{"compound": "diamond cubic Si", "space_group": "Fd-3m", "system": "Mg on Si's site, net spin 2 μB at charge 0 and 1 μB at charge -1", "method": "DD-r2SCAN", "remark": "the spin is unsure", "transition level ε(0/-) measured from the VBM [eV]": 0.45, "transition level ε(0/-) measured down from the CBM [eV]": 0.69}
{"compound": "corundum-type Ga₂O₃", "system": "molybdenum interstitial (Moᵢ)", "method": "DD-RSH-CAM", "remark": "a lower state may be missing; less sure for a partly filled d or f shell; an unsure finite-size correction; the host's gap may be too wide; the guest may have taken a host atom's site; this method missed its lab check", "transition level ε(6+/5+) measured from the VBM [eV]": 1.90, "transition level ε(6+/5+) measured down from the CBM [eV]": 4.00}
{"compound": "WO₃", "space_group": "P2₁/c", "system": "substitutional germanium impurity at the tungsten site (Ge_{W})", "method": "HSE", "remark": "the host's gap is unsure", "transition level ε(3+/2+) measured from the VBM [eV]": 1.17, "transition level ε(3+/2+) measured down from the CBM [eV]": 1.94, "transition level ε(2+/2-) measured from the VBM [eV]": 1.43, "transition level ε(2+/2-) measured down from the CBM [eV]": 1.68}
{"compound": "Mo on S's site beside a vacancy of S in the same plane in free-standing monolayer 2H-MoS2", "method": "r2SCAN+rVV10 + spin-orbit coupling", "remark": "such values missed their lab check", "transition level ε(+/0) measured from the VBM [eV]": 0.29, "transition level ε(+/0) measured down from the CBM [eV]": 1.44, "absolute (+1/0) transition level (vacuum level = 0) [eV]": -5.83, "transition level ε(0/-) measured from the VBM [eV]": 1.38, "transition level ε(0/-) measured down from the CBM [eV]": 0.35, "absolute (0/-1) transition level (vacuum level = 0) [eV]": -4.74}
{"compound": "alpha-Si₃N₄", "system": "iron interstitial (Feᵢ)", "method": "DD-RSH-CAM", "remark": "a lower state may be missing; less sure for a partly filled d or f shell; this method missed its lab check", "transition level ε(2+/+) measured from the VBM [eV]": 3.45, "transition level ε(2+/+) measured down from the CBM [eV]": 3.80, "transition level ε(+/-) measured from the VBM [eV]": 5.79, "transition level ε(+/-) measured down from the CBM [eV]": 1.46, "transition level ε(-/3-) measured from the VBM [eV]": 6.35, "transition level ε(-/3-) measured down from the CBM [eV]": 0.90}
{"compound": "one excess Mg atom in organosilicate low-k dielectric (SiCOH) with 1/4 of bridges as CH₂", "system": "most stable site in each amorphous cell, cell-averaged", "method": "r2SCAN+rVV10 on r2SCAN geometries", "remark": "not checked against measurements; the glass is a bond-switching model", "transition level ε(2+/0) measured from the VBM [eV]": 2.51}
{"compound": "zinc-blende Si₀.₅Ge₀.₅", "space_group": "F4̄3m", "system": "substitutional chromium impurity at the silicon site (Cr_{Si}), chemically ordered alloy, most stable configuration at every charge state", "method": "DD-r2SCAN", "remark": "not checked against measurements", "transition level ε(0/-) measured from the VBM [eV]": 0.69, "pressure coefficient of the (0/-1) charge transition level with respect to the valence band edge [meV/GPa]": 2, "d[EC − ε(0/-1)]/dP [meV/GPa]": -19}
{"compound": "alpha-Al₂O₃", "system": "substitutional nitrogen impurity at the oxygen site (N_{O})", "method": "G0W0@r2SCAN + r2SCAN relaxation energies", "remark": "an unsure finite-size correction; the host's gap may be too narrow; not converged with the cell's size; not checked against measurements", "transition level ε(5+/4+) measured from the VBM [eV]": 1.61}
{"compound": "free-standing monolayer h-BN hosting In at one B site beside one missing N atom", "method": "r2SCAN+rVV10 + spin-orbit coupling", "remark": "such values missed their lab check", "transition level ε(+/0) measured from the VBM [eV]": 1.05, "absolute (+1/0) transition level (vacuum level = 0) [eV]": -4.99, "transition level ε(0/-) measured from the VBM [eV]": 2.95, "absolute (0/-1) transition level (vacuum level = 0) [eV]": -3.09}
{"compound": "4H-SiC", "space_group": "P63mc", "system": "Be on C's site, on the quasi-cubic site of C, net spin 1 μB at charge -1 and 0 μB at charge -2", "method": "DD-r2SCAN", "remark": "the same atoms are lower as another defect", "transition level ε(-/2-) measured from the VBM [eV]": 2.42, "transition level ε(-/2-) measured down from the CBM [eV]": 1.09, "measured": "SiC (phase not stated): defect level above the valence band = 0.42 eV (for Be, Hall mobility, acceptor, one of two levels of double acceptor, simplified analysis, Hall measurements)"}
{"compound": "rhombohedral YOF", "space_group": "R-3m", "system": "Si on F's site", "method": "HSE", "remark": "an unsure finite-size correction; the host's gap may be too narrow", "transition level ε(5+/3+) measured from the VBM [eV]": 3.50, "transition level ε(5+/3+) measured down from the CBM [eV]": 3.13}
{"compound": "polar orthorhombic HfO₂", "space_group": "Pca2₁", "system": "substitutional carbon impurity at the hafnium site (C_{Hf})", "method": "DD-RSH-CAM", "transition level ε(0/2-) measured from the VBM [eV]": 5.08, "transition level ε(0/2-) measured down from the CBM [eV]": 2.02}
{"compound": "V replacing Mo in isolated single-layer 2H-MoSe₂", "method": "dielectric-dependent range-separated hybrid r2SCAN", "remark": "such values missed their lab check", "transition level ε(+/0) measured from the VBM [eV]": 0.15, "transition level ε(+/0) measured down from the CBM [eV]": 2.28, "absolute (+1/0) transition level (vacuum level = 0) [eV]": -5.83, "transition level ε(0/-) measured from the VBM [eV]": 0.91, "transition level ε(0/-) measured down from the CBM [eV]": 1.52, "absolute (0/-1) transition level (vacuum level = 0) [eV]": -5.07}
{"compound": "wurtzite AlN", "space_group": "P63mc", "system": "Zr on Al's site, in its lowest form at each charge", "method": "DD-r2SCAN", "remark": "not checked against measurements", "transition level ε(0/-) measured from the VBM [eV]": 5.81, "pressure coefficient of the (0/-1) charge transition level with respect to the valence band edge [meV/GPa]": 9, "d[EC − ε(0/-1)]/dP [meV/GPa]": 34}
{"compound": "ordered Hf₀.₅Zr₀.₅O₂", "space_group": "P1̄", "system": "substitutional sulfur impurity at the oxygen site (S_{O}), chemically ordered alloy, 2i lattice site, neighbour shell of 1 Hf, 2 Zr and 1 O with mean radius 2.20 Å", "method": "HSE", "remark": "an unsure finite-size correction; the host's gap may be too narrow", "transition level ε(6+/4+) measured from the VBM [eV]": 1.24, "transition level ε(6+/4+) measured down from the CBM [eV]": 4.21}
{"compound": "fluorite CaF₂", "system": "hydrogen interstitial (Hᵢ)", "method": "HSE", "remark": "the host's gap may be too narrow", "transition level ε(+/-) measured from the VBM [eV]": 6.06, "transition level ε(+/-) measured down from the CBM [eV]": 3.38}
{"compound": "Si on an outer site of N in free-standing monolayer WSi2N4", "method": "dielectric-dependent range-separated hybrid r2SCAN", "remark": "a shallow level, mostly set by the cell's size; depends on the cell's size; such values missed their lab check", "transition level ε(0/-) measured from the VBM [eV]": 0.80, "transition level ε(0/-) measured down from the CBM [eV]": 2.46, "absolute (0/-1) transition level (vacuum level = 0) [eV]": -4.99}
{"compound": "α-MoTe₂", "system": "substitutional phosphorus impurity at the molybdenum site (P_{Mo})", "method": "r2SCAN+rVV10 with HSE06 band edges", "remark": "this method missed its lab check", "transition level ε(+/0) measured from the VBM [eV]": 0.29, "transition level ε(+/0) measured down from the CBM [eV]": 0.90, "transition level ε(0/-) measured from the VBM [eV]": 0.67, "transition level ε(0/-) measured down from the CBM [eV]": 0.52}
{"compound": "zircon-type HfSiO₄", "system": "substitutional aluminum impurity at the silicon site (Al_{Si})", "method": "HSE", "remark": "the host's gap may be too narrow; not checked against measurements", "transition level ε(0/-) measured from the VBM [eV]": 0.69, "transition level ε(0/-) measured down from the CBM [eV]": 6.52}
{"compound": "vacancy of As beside a vacancy of As in free-standing monolayer arsenene (buckled honeycomb)", "method": "r2SCAN+rVV10 + spin-orbit coupling", "remark": "such values missed their lab check", "transition level ε(-/2-) measured from the VBM [eV]": 2.54, "transition level ε(-/2-) measured down from the CBM [eV]": -0.75, "absolute (-1/-2) transition level (vacuum level = 0) [eV]": -3.00}
{"compound": "GaN", "system": "substitutional rhodium impurity at the gallium site (Rh_{Ga}), energetically preferred configuration in each charge state", "method": "r²SCAN", "remark": "not checked against measurements", "transition level ε(+/0) measured from the VBM [eV]": 1.10, "pressure coefficient of the (+1/0) charge transition level with respect to the valence band edge [meV/GPa]": 4, "d[EC − ε(+1/0)]/dP [meV/GPa]": 32}
{"compound": "cubic Y2O3", "space_group": "Ia-3", "system": "vacancy of O next to a vacancy of Y, in its lowest form at each charge", "method": "HSE", "remark": "its two charges lie on unlike sites or axes; not checked against measurements", "transition level ε(-/2-) measured from the VBM [eV]": 4.37, "pressure coefficient of the (-1/-2) charge transition level with respect to the valence band edge [meV/GPa]": 17, "d[EC − ε(-1/-2)]/dP [meV/GPa]": 12}
{"compound": "S adatom defect in free-standing monolayer GaS", "method": "dielectric-dependent range-separated hybrid r2SCAN", "remark": "the defect holds the carrier little better than the perfect sheet does; such values missed their lab check", "transition level ε(2+/+) measured from the VBM [eV]": 0.12, "transition level ε(2+/+) measured down from the CBM [eV]": 4.17, "absolute (+2/+1) transition level (vacuum level = 0) [eV]": -7.21}
{"compound": "ordered GeSe₀.₇₅S₀.₂₅", "space_group": "P1̄", "system": "substitutional carbon impurity at the germanium site (C_{Ge}), alloy with ordered site occupancy, 2i crystallographic site with 3 adjacent selenium atoms, 2.55 Å away on average", "method": "r2SCAN+rVV10 with HSE06 band edges", "transition level ε(+/0) measured from the VBM [eV]": 0.55, "transition level ε(+/0) measured down from the CBM [eV]": 0.91}
{"compound": "an extra Ru atom in amorphous SiO2 with one OH group to six Si", "system": "mean over cells' lowest sites", "method": "PBEsol on r2SCAN geometries", "remark": "not checked against measurements; the glass is a bond-switching model; inside a band", "transition level ε(3+/2+) measured from the VBM [eV]": -0.12}
{"compound": "zinc-blende InP", "space_group": "F-43m", "system": "interstitial Au", "method": "r2SCAN+rVV10 with HSE06 band edges + a hydrogenic model with r2SCAN's band mass", "remark": "a lower state may be missing; spin-orbit coupling matters here, and is left out; less sure for a partly filled d or f shell", "transition level ε(+/0) measured from the VBM [eV]": 1.41, "transition level ε(+/0) measured down from the CBM [eV]": 0.01}
{"compound": "Pb_S point defect in suspended monolayer 2H-WS₂", "method": "rev-vdW-DF2", "remark": "such values missed their lab check", "transition level ε(0/-) measured from the VBM [eV]": 1.39, "transition level ε(0/-) measured down from the CBM [eV]": 0.48, "absolute (0/-1) transition level (vacuum level = 0) [eV]": -4.54, "transition level ε(-/2-) measured from the VBM [eV]": 2.44, "transition level ε(-/2-) measured down from the CBM [eV]": -0.57, "absolute (-1/-2) transition level (vacuum level = 0) [eV]": -3.49}
{"compound": "amorphous SiOₓ (x = 1.5) containing one interstitial Ru atom", "system": "most stable site in each amorphous cell, cell-averaged", "method": "PBEsol on r2SCAN geometries", "remark": "not checked against measurements; the glass is a bond-switching model; inside a band", "transition level ε(2+/+) measured from the VBM [eV]": -0.41}
{"compound": "ferroelectric LiTaO3", "space_group": "R3c", "system": "Ti on Li's site", "method": "r2SCAN with HSE06 band edges", "remark": "less sure for a partly filled d or f shell; the host's gap is unsure; this method missed its lab check", "transition level ε(3+/2+) measured from the VBM [eV]": 3.89, "transition level ε(3+/2+) measured down from the CBM [eV]": 1.55, "transition level ε(2+/+) measured from the VBM [eV]": 4.57, "transition level ε(2+/+) measured down from the CBM [eV]": 0.87}
{"compound": "Al adatom defect in free-standing monolayer InSe", "method": "HSE", "remark": "a shallow level, mostly set by the cell's size; depends on the cell's size; the same atoms are lower as another defect; such values missed their lab check", "transition level ε(+/0) measured from the VBM [eV]": 1.90, "transition level ε(+/0) measured down from the CBM [eV]": 0.37, "absolute (+1/0) transition level (vacuum level = 0) [eV]": -4.54}
{"compound": "ferroelectric LiNbO₃", "system": "substitutional carbon impurity at the oxygen site (C_{O})", "method": "HSE", "remark": "the host's gap is unsure", "transition level ε(4+/2-) measured from the VBM [eV]": 3.59, "transition level ε(4+/2-) measured down from the CBM [eV]": 1.64}
{"compound": "CuAu-ordered GaAlAs2", "space_group": "P-4m2", "system": "O on As's site, an ordered alloy", "method": "r2SCAN with HSE06 band edges", "remark": "this method missed its lab check", "transition level ε(+/-) measured from the VBM [eV]": 1.08, "transition level ε(+/-) measured down from the CBM [eV]": 0.77}